Simulation summary

[DFT (r2SCAN)] BaSr3Mn2Ti2O12 (Pmmm, no. 47): mean atomic volume = 11.6 Å^3/atom
[r2SCAN+D4] VO2F·H2O (P1, no. 1): mean atomic volume = 10.3 Å^3/atom